Computed values

1. amorphous Al2O3 with 7.2 OH per nm², pinacolborane adsorbed, 1.11 nm² cell: transition-state theory on r²SCAN+rVV10 (remark: not checked against measurements; includes a surface proton's move; one patch of a glass that a learned potential made; the slab has a lower form) kB T² d ln k_des/dT for molecular desorption at 250 °C 1.23 eV, log₁₀ of the Arrhenius prefactor for desorption of the intact molecule, in s⁻¹, at 250 °C 18.5, decadic logarithm of the molecular desorption rate constant in s⁻¹ at 150 °C 3.7, decadic logarithm of the molecular desorption rate constant in s⁻¹ at 250 °C 6.6, decadic logarithm of the molecular desorption rate constant in s⁻¹ at 350 °C 8.5, decadic logarithm of the molecular desorption rate constant in s⁻¹ at 450 °C 9.8
2. a-In-Zn-O (cation ratio In:Zn = 1:5), Zn atom (bonded to 4 O at 1.92 to 2.01 Å), defect-free, quenched sample 2: LAK on r²SCAN geometries (remark: such values missed their lab check; a learned potential made the glass) electric quadrupole interaction constant C_Q(⁶⁷Zn) -9.6 MHz
3. o-HfO₂ (Pca2₁, polar), (011) film at 0% biaxial strain: r²SCAN+rVV10 (remark: not checked against measurements) orientationally averaged static dielectric constant, clamped cell 20.9, static relative permittivity εr along the film normal at constant strain 22.1, average high-frequency dielectric constant ε∞ 4.73, static dielectric constant along the long a axis at fixed strain 18.7, low-frequency dielectric constant along [010], clamped cell 22.8, static relative permittivity εr along the polar c-axis at constant strain 21.3
4. O vacancy near the interface of HfO₂/SiO₂ on Si(110), 0.6 Å into the amorphous SiO2 from interface 2, the first interface of SiO2 with HfO2, at a site bonded to 2 Hf + 1 Si: DFT-r2SCAN (remark: one site in one model; not converged with the cell's size; the same calculation in HSE06 missed its lab check) defect effective U parameter centered on charge state +1 -0.82 eV
5. Al₃V (I4/mmm, tetragonal), 0.2 at.% excess Al, D022 structure: PBEsol + dilute-defect thermodynamics (remark: the same calculation in r2SCAN missed its lab check on diffusion in compounds) effective activation energy of Al vacancy diffusion along the c axis at 300 °C (formation + migration) 3.35 eV, effective activation energy for diffusion along c via the V antisite-vacancy pair at 300 °C (formation + migration) 6.20 eV
6. a-In-Ga-O (cation ratio In:Ga = 1:2), O atom (bonded to 1 In and 2 Ga; 2.91 Å from the defect) at an O vacancy holding one H (charge +1; as H on metal; the missing O was bonded to 4 Ga; nearest metals Ga at 1.8 Å, Ga at 2.0 Å, Ga at 2.2 Å, Ga at 2.2 Å and Ga at 3.3 Å): LAK on r²SCAN geometries (remark: such values missed their lab check; a learned potential made the glass) electric quadrupole coupling constant C_Q of the O-17 nucleus 5.06 MHz
7. 3C-SiC (F-43m), S on C's site, in its lowest form at each charge: DD-r²SCAN (remark: not checked against measurements) relaxation volume at charge +2, Fermi level at the top of the valence band 9.5 Å3, V_rel (q = +2, EF = CBM) 8.9 Å3, linear strain dependence of the formation energy under in-plane biaxial tension on (001), defect charge +2, Fermi level pinned at the valence band edge -187 meV/%, strain sensitivity of the charged-state formation energy at the VBM, q = +2, uniaxial tensile stress along [110], signed per unit tensile strain -99 meV/%
8. amorphous In-Ga-Zn-O (In:Ga:Zn = 4:2:3), O atom (bonded to 3 In and 1 Zn at 2.11 to 2.21 Å), defect-free, quenched sample 2: r²SCAN with semicore states (remark: such values missed their lab check; a learned potential made the glass) electric quadrupole coupling constant C_Q of the O-17 nucleus -3.29 MHz
9. hexafluorobutadiene adsorbed on Si(111), with one H on each top Si atom, coverage 0.87 per nm², intact: r²SCAN+rVV10 (remark: not checked against measurements) adsorbate binding energy Eb (more negative = stronger binding) -0.30 eV
10. a-In-Ga-O (cation ratio In:Ga = 2:1), O atom (bonded to 2 In and 1 Ga; to 3 In and 1 Ga without the defect; 3.94 Å from the defect) at interstitial H (charge +1; as a hydroxyl; nearest metals In at 2.6 Å, In at 2.6 Å, In at 2.9 Å, In at 3.2 Å and Ga at 3.4 Å): HSE06 on r²SCAN geometries (remark: such values missed their lab check; a learned potential made the glass) electric quadrupole coupling constant C_Q of the O-17 nucleus 4.58 MHz
11. He + Be system (two neutral atoms in free space), lowest electronic state found, relative to the separate atoms: scalar-relativistic LDA (remark: not checked against measurements) interatomic potential energy U(r) at r = 1.2 Å 2.363 eV, interatomic potential energy U(r) at r = 1.3 Å 1.875 eV, interatomic potential energy U(r) at r = 1.4 Å 1.514 eV, interatomic potential energy U(r) at r = 1.5 Å 1.229 eV, interatomic potential energy U(r) at r = 1.6 Å 0.994 eV, interatomic potential energy U(r) at r = 1.8 Å 0.633 eV
12. clean W(110), reaction SiMe2(nOct)(NMe2) → C12H28NSi* + H* (by C-H scission; SiMe2(nOct)(NMe2) = (dimethylamino)dimethyl(octyl)silane), 1.48 nm² cell: optB88-vdW//r²SCAN+rVV10 (remark: not checked against measurements) ΔE, separated reactants → adsorbed products, annealed surface -2.69 eV
13. slab model of the orthorhombic Pca21 Hf₀.₅Zr₀.₅O₂ (111) surface (free-standing, 5 cation layers), polar axis c, Hf and Zr in alternate planes, 1×2 cell, with 1 × (F⁻ added on the positive face and O replaced by F on the negative face) per 91 Å² cell: r²SCAN+rVV10 (remark: not checked against measurements; includes the effect of the field from its faces' net charge) half the slab's total excess 2D stress along the 7.14 Å lattice vector (tensile positive) 3.55 N/m, excess stress per surface transverse to the 7.14 Å cell edge (positive values tensile) 3.07 N/m, abs. excess shear stress (per face, along the 7.14 Å cell axis) 0.14 N/m
14. gas-phase ligand exchange Ti(N(CH3)2)4 + AlH3 → TiH(N(CH3)2)3 + AlH2(N(CH3)2): ωB97X-D3(BJ) length of the reacting Ti–N bond in the first reactant 1.90 Å, Mayer bond order of the first reactant's reacting titanium–nitrogen bond 0.96, first reactant's Hirshfeld charge on titanium 0.51 e, length of the reacting Al–H bond in the second reactant 1.59 Å, Mayer bond order of the reacting Al-H bond in the second reactant 0.95, Al Hirshfeld charge (reactant 2) 0.49 e
15. the aqueous oxidation of the Ge-Si bond of GeH2(SiH3)-SiH3 (a cluster model of SiGe) by H2O2 with F⁻, 3 further explicit waters, etchant at 1 mol/L, its parts already together, an alternative to the lowest path found, multistep oxidation: LC-ωPBE-D3(BJ)/SMD//B3LYP-D4 (remark: this method missed its lab check; ωB97M-V's barriers for Ge and SiGe are far above those from measured etch rates) free energy of activation ΔG_act (25 °C, max. rise from reactants or any prior minimum) 127.5 kJ mol⁻¹
16. CHC(O)O on the (101̄1) surface of ruthenium: rev-vdW-DF2 total net Bader charge summed over the adsorbate atoms -0.95 e, adsorption-induced work function change at a coverage of one adsorbate per 0.93 nm² 0.72 eV, harmonic ν_max of the adsorbate 2975 cm-1
17. atomic H adsorbed on clean Ti(0001), coverage 0.84 per nm²: r²SCAN+rVV10 (remark: the slab's magnetism is unchecked; the slab's magnetism is probably much exaggerated) surface deformation energy 0.02 eV, interaction energy (E_int) of the distorted fragments, adsorbate and surface -3.56 eV, ΔEc,nl on adsorption (nonlocal dispersion term) -0.03 eV, ΔZPVE upon adsorption 0.18 eV, highest-frequency harmonic mode of the adsorbate 993 cm-1
18. reaction Mo((CH3)3CN)2(HN(CH3)2)N* → Mo((CH3)3CN)2N* + HN(CH3)2* on Mo/N-terminated β-Mo2N(001): optB88-vdW//rev-vdW-DF2 (remark: the same calculation in rev-vdW-DF2 missed its lab check; the program warned about an electronic state) activation energy from the adsorbed reactant 0.21 eV
19. C (Fd-3m), Cl on C's site, charge +2, spin 1/2, about C3v symmetry, nucleus: C with 3 C at 1.48 Å and 1 Cl at 2.05 Å, with the most spin: DFT-HSE06 A_iso(¹³C) 131 MHz, anisotropic ¹³C HFC A_aniso (A∥ = A_iso + 2A_aniso) 72.1 MHz, N↑ − N↓ in the atom's Voronoi cell 0.582 electrons, Ns↑ − Ns↓ in the atom's PAW sphere 0.031 electrons, site-projected net spin of p character (PAW sphere) 0.390 electrons
20. S + Ag system (two neutral atoms in free space), lowest electronic state found, relative to the separate atoms: scalar-relativistic MP2 (remark: not checked against measurements) interatomic potential energy U(r) at r = 0.25 Å 8059.6 eV, interatomic potential energy U(r) at r = 0.3 Å 5359.1 eV, interatomic potential energy U(r) at r = 0.35 Å 3718.3 eV, interatomic potential energy U(r) at r = 0.4 Å 2597.9 eV, interatomic potential energy U(r) at r = 0.45 Å 1862.3 eV, interatomic potential energy U(r) at r = 0.5 Å 1371.9 eV
21. amorphous In-Ga-Zn oxide (In:Ga:Zn = 2:1:1), Zn atom (neighbours O at 1.93, 2.00, 2.00, 2.10 and 2.28 Å; nearest metal In at 3.02 Å), defect-free, quenched sample 3: HSE06 ΔSCF on r²SCAN geometries (remark: not checked against measurements; a learned potential made the glass) EB(Zn 2p) − ⟨EB(Zn 2p, defect-free film)⟩ -0.23 eV
22. gaseous AlC8H18NO in the saturated vapor over solid Al2(C6H12NO)2(Me)4 (C6H12NO has SMILES CC([O-])=NC(C)(C)C), molecular crystal, space group C2: PBE0-D4//rev-vdW-DF2 (remark: the same calculation in rev-vdW-DF2 missed its lab check on differences between like compounds; melting and decomposition are ignored; this method overstates metal-organics' vapor pressures, on average over tenfold) mole fraction in the saturated vapor at a total pressure of 1 Torr 0.87
23. MoSi₂, (5 3 0) slab, C11b structure, unreconstructed, vicinal to (110): r²SCAN+rVV10 on rescaled PBEsol geometries (remark: not checked against measurements) work function Φ 4.55 eV
24. GaAs, Ti at the Ga position, charge +1, no free-carrier scattering, 1e20 defects/cm³: r²SCAN + T-matrix and Boltzmann transport (remark: this method missed its lab check on dopants that give free carriers) average phonon-defect scattering rate at 0.5 THz due to the mass difference only 0.0011 ns⁻¹, average phonon-defect scattering rate at 1 THz due to the mass difference only 0.020 ns⁻¹, average phonon-defect scattering rate at 1.5 THz due to the mass difference only 0.15 ns⁻¹, average phonon-defect scattering rate at 2 THz due to the mass difference only 1.0 ns⁻¹, average phonon-defect scattering rate at 3 THz due to the mass difference only 5.4 ns⁻¹, average phonon-defect scattering rate at 4 THz due to the mass difference only 0.88 ns⁻¹
25. gas-phase reaction MoCpEt(CO)3 + NH3 → MoEt(NH2)(CO)3 + CpH: transition-state theory on CCSD(T)//PBE0-D3(BJ) (remark: not checked against measurements; the saddle lies below the separated products; the barrier from the reactants' complex may be much higher) base-10 logarithm of the per-molecule reaction rate in s⁻¹ at 200 °C and p(co-reactant) = 100 Pa -19.4, base-10 logarithm of the per-molecule reaction rate in s⁻¹ at 300 °C and p(co-reactant) = 100 Pa -15.6, base-10 logarithm of the per-molecule reaction rate in s⁻¹ at 400 °C and p(co-reactant) = 100 Pa -12.9
26. atomic F adsorbate on a bare amorphous InGaZnO₄ slab, coverage 0.86 per nm²: r²SCAN+rVV10 (remark: one small patch, and a learned potential made the glass) shortest bond from adsorbate F to surface Ga 1.80 Å
27. N on O's site in amorphous Ga-Zn oxide (Ga:Zn = 5:1), at an O site originally bonded to Ga at 1.84 Å, Ga at 1.92 Å, Ga at 1.96 Å: DD-PBE0 (remark: a learned potential made the glass; not checked against measurements, and a related check on crystals missed; a single hole may be bound too weakly; one site in one model) (+/0) thermodynamic transition level below the conduction band edge 2.52 eV, (0/−) thermodynamic transition level below the conduction band edge 1.81 eV, (+/0) thermodynamic transition level above the valence band edge 2.43 eV, (0/−) thermodynamic transition level above the valence band edge 3.14 eV
28. Ga(NMe2)3 adsorbed on hydroxylated β-Ga2O3(010), with 5.8 terminal OH and 5.8 bridging OH per nm², coverage 0.73 per nm², intact: r²SCAN+rVV10 (remark: at best metastable, as a reacted form is lower in r2SCAN+rVV10) surface deformation energy 1.36 eV, ΔE_def of the adsorbate 1.25 eV, interaction energy (E_int) of the distorted fragments, adsorbate and surface -4.56 eV, ΔEc,nl on adsorption (nonlocal dispersion term) -0.78 eV
29. clean Cu(111), H2O adsorbed on a full inhibitor layer of pivalic acid (bound by tBuCOOH → C5H9O2* + ½ H2; 3.4 per nm²), 1.48 nm² cell: rev-vdW-DF2//r²SCAN+rVV10 (remark: r2SCAN+rVV10 missed its lab check on layers' densities and losses) E_ads of the molecule (negative = bound) -0.99 eV
30. gas-phase fragmentation of the BHFCl⁻ anion to BHF⁻ and atomic chlorine: ωB97M-V//ωB97X-D3(BJ) (remark: not checked against measurements; the ion is at best metastable) dissociation energy at 0 K 4.67 eV
31. clean Mo(110), TaCl5 adsorbed on a full inhibitor layer of butanethiol (bound by BuSH → C4H9S* + ½ H2; 5.9 per nm²), 1.54 nm² cell: transition-state theory on optB88-vdW//r²SCAN+rVV10 (remark: not checked against measurements; with estimated vibrations) kB T² d ln k_des/dT for molecular desorption at 400 °C 0.68 eV, decadic logarithm of the molecular desorption rate constant in s⁻¹ at 250 °C 10.1, decadic logarithm of the molecular desorption rate constant in s⁻¹ at 400 °C 11.6, decadic logarithm of the molecular desorption rate constant in s⁻¹ at 550 °C 12.5
32. C dangling bond (backed by three Si, a C adatom on the hollow site) near the interface of SiO2 on the polar faces of 4H-SiC (model 4), 0.4 Å into the amorphous SiO2 from interface 1, the Si face, (0001), of 4H-SiC against SiO2: DFT-r2SCAN (remark: one site in one model; the same calculation in HSE06 missed its lab check) 0/-1 CTL referenced to the 4H-SiC VBM 1.69 eV